Formula  Symmetry  System  Theory  Valence band maximum below the vacuum level [eV]
monoclinic Cs2Ge2SiO7  C2/c, #15  (010)-oriented surface  r²SCAN+rVV10  3.93
bixbyite Ga2O3  -  (111)-oriented surface  r²SCAN+U  7.18
TlBa2SbO6  C2/m  (31-1) surface  r2SCAN meta-GGA  6.12
orthorhombic InBF4  Pnma, #62  (001)-oriented surface  r2SCAN meta-GGA  7.05
rhombohedral copper chromium oxide (CuCrO2)  R-3m, #166  (01-12)-oriented surface  r²SCAN+U  4.57
K2GdBr5  Pnma  (011) surface  r2SCAN meta-GGA  6.43
trigonal calcium zinc lead arsenide (CaZnPbAs2)  P-3m1, #164  (0001)-oriented surface  r²SCAN+rVV10  3.80
rhombohedral chromium rhodium oxide (CrRhO3)  R-3, #148  (01-12)-oriented surface  r²SCAN+U  5.04
orthorhombic CdSiN2  Pna21, #33  (100)-oriented surface  r2SCAN meta-GGA  5.20
monoclinic lanthanum hafnium fluoride (LaHfF7)  P21/c, #14  (100)-oriented surface  r2SCAN meta-GGA  10.36
orthorhombic beryllium tungsten nitride (BeWN2)  Pnnm, #58  (100)-oriented surface  r2SCAN meta-GGA  3.17
antifluorite Be2C  -  (111)-oriented surface  r²SCAN+rVV10  3.54
rock salt ScN  Fm-3m, #225  (100)-oriented surface  r²SCAN+rVV10  3.74
tetragonal SrPb4Bi5Cu5O10Se5  P4/n, #85  (001)-oriented surface  r2SCAN meta-GGA  2.03
tetragonal silver iodide (AgI)  I4/mmm, #139  (001)-oriented surface  r²SCAN+rVV10  4.87
trigonal nickel aluminum oxide (Ni6Al2O9)  P-31m, #162  (2-1-12)-oriented surface  r2SCAN meta-GGA  5.05